Simulation summary

Q: What does r2SCAN give for Cs3IrO5 (I4/mcm, tetragonal)?
A: The density is 5.27 g/cm³ and the cohesive energy is 3.70 eV/atom.

Q: What does r2SCAN give for BaBeSi2O6 (P21/c, monoclinic)?
A: The density is 3.68 g/cm³ and the cohesive energy is 6.38 eV/atom.

Task: estimate the PBE result for NiRe2O8 (P-3, trigonal).
Answer: density 4.88 g/cm³, energy above competing phases -81 meV/atom and cohesive energy 5.65 eV/atom

Task: estimate the r2SCAN result for VCoGa8 (Fd-3m).
Answer: density 6.26 g/cm³, energy above competing phases 61 meV/atom, cohesive energy 3.33 eV/atom and states at Fermi level 0.36 per eV per atom

Task: estimate the r2SCAN result for NaAgTiF6 (P-31c, trigonal).
Answer: density 3.85 g/cm³, energy above competing phases 32 meV/atom and cohesive energy 4.55 eV/atom

Task: estimate the PBE result for Ir4B5 (C2/m, monoclinic).
Answer: density 14.37 g/cm³, energy above competing phases 50 meV/atom, cohesive energy 6.87 eV/atom and states at Fermi level 0.23 per eV per atom

Q: What does r2SCAN+U give for Sr2TaMoO6 (I4/m, tetragonal)?
A: The density is 6.93 g/cm³.

Task: estimate the r2SCAN result for PbBiCuFe2Se6 (Cm, monoclinic).
Answer: density 6.46 g/cm³, energy above competing phases 37 meV/atom and cohesive energy 3.44 eV/atom

Q: What does PBEsol give for Ti2Al (P63/mmc, hexagonal)?
A: The density is 4.22 g/cm³ and the states at Fermi level is 1.09 per eV per atom.

Q: What does r2SCAN+rVV10 give for Ti5Sn2S12 (P2/m, monoclinic) (spin polarisation off)?
A: The density is 3.52 g/cm³ and the cohesive energy is 4.87 eV/atom.

Task: estimate the r2SCAN+rVV10 result for CuTaO3 (R-3c, rhombohedral).
Answer: density 8.90 g/cm³, energy above competing phases 74 meV/atom and cohesive energy 6.48 eV/atom

Q: What does r2SCAN+rVV10 give for Ag2ICl (R-3m, rhombohedral)?
A: The density is 6.47 g/cm³, the energy above competing phases is 24 meV/atom and the cohesive energy is 2.72 eV/atom.

Q: What does r2SCAN give for BiNBr3 (F222)?
A: The density is 3.71 g/cm³, the energy above competing phases is 11 meV/atom and the cohesive energy is 2.88 eV/atom.

Q: What does r2SCAN+U give for CsBiCoO4 (P63, hexagonal)?
A: The density is 5.24 g/cm³.

Q: What does r2SCAN give for Li4Al5O8 (R3m, rhombohedral)?
A: The density is 3.22 g/cm³, the energy above competing phases is 70 meV/atom, the cohesive energy is 5.49 eV/atom and the states at Fermi level is 0.05 per eV per atom.

Task: estimate the r2SCAN+rVV10 result for Rb2HfBr6 (P63mc).
Answer: density 4.69 g/cm³, energy above competing phases 8 meV/atom and cohesive energy 3.77 eV/atom

Task: estimate the r2SCAN result for HfZr2Bi3 (Cmcm, orthorhombic).
Answer: density 10.89 g/cm³, energy above competing phases -9 meV/atom, cohesive energy 4.51 eV/atom and states at Fermi level 0.57 per eV per atom

Task: estimate the r2SCAN+U result for KMn4PCl6 (F-43m, cubic).
Answer: density 2.31 g/cm³

Task: estimate the r2SCAN+rVV10 result for CuCrSe2 (P-3m1, trigonal).
Answer: density 6.57 g/cm³, energy above competing phases 88 meV/atom, cohesive energy 3.85 eV/atom and states at Fermi level 0.04 per eV per atom

Task: estimate the r2SCAN+rVV10 result for InBr3 (C2/m, monoclinic).
Answer: density 4.76 g/cm³, energy above competing phases -202 meV/atom and cohesive energy 2.78 eV/atom
Experiment gives it a density of 4.74 g/cm³ (monoclinic) and a cohesive energy of 2.59 eV per atom (heats of formation).

Q: What does r2SCAN give for SnSi3S8 (P-4)?
A: The density is 2.66 g/cm³, the energy above competing phases is 35 meV/atom and the cohesive energy is 4.07 eV/atom.

Task: estimate the r2SCAN result for Hf2SnN MAX phase.
Answer: density 12.24 g/cm³, cohesive energy 6.28 eV/atom and states at Fermi level 0.37 per eV per atom

Q: What does r2SCAN+rVV10 give for Na2Li4S3 (P4/nmm, tetragonal)?
A: The density is 1.90 g/cm³ and the cohesive energy is 3.44 eV/atom.

Task: estimate the r2SCAN+rVV10 result for NaRh2As2 (Pnma, orthorhombic).
Answer: density 6.40 g/cm³, energy above competing phases 11 meV/atom, cohesive energy 4.36 eV/atom and states at Fermi level 0.29 per eV per atom